Calculations on akimotoite (MgSiO3) [R-3] with r²SCAN yield an elastic modulus C44 of 111 GPa and an elastic modulus C66 of 158 GPa. In experiments on MgSiO3 (R-3), the C44 is 106 GPa (ilmenite, single crystal) and the C66 is 152 GPa (ilmenite, single crystal).

With r2SCAN0, we obtain for Magnéli phase V5O9 a calculated energy gap of 2.63 eV. Experiment gives V5O9 (P-1) a band gap of 0.2 eV.